We ran DFT (r2SCAN) on MnZrN (space group P4/nmm) and found that its volume is 12.9 Å^3/atom.

We ran DFT (r2SCAN) on TaWCN (space group No. 8) and found that its volume is 10.6 Å^3/atom.

When K3NaZn12O14 (space group No. 6) is calculated with r2SCAN+rVV10, the volume is 12.7 Å^3/atom.

When Mn2RhTe2 (space group P-4m2) is calculated with DFT (r2SCAN), the volume is 21.8 Å^3/atom.

When W2NiPt3 (space group No. 6) is calculated with DFT (r2SCAN), the volume is 14.5 Å^3/atom.

When K2ZrSnTe4 (space group P2/c) is calculated with r2SCAN+rVV10, the volume is 34.0 Å^3/atom.

We ran DFT (r2SCAN) on InHf4S8 (space group No. 160) and found that its volume is 27.1 Å^3/atom.

When Y2ZrN3 (space group No. 164) is calculated with DFT (r2SCAN), the volume is 13.6 Å^3/atom.